Computed values

## Sr$_2$Pd$_6$GeBi in C2/m, monoclinic
DFT-r2SCAN results
absorptive part of the interband relative permittivity at 3 eV: 9.9
absorptive part of the interband relative permittivity at 5 eV: 4.4

## TlY(SO$_4$)$_2$ in P$\bar{3}$m1, trigonal
DFT-r2SCAN results
electron effective mass: 0.65 m₀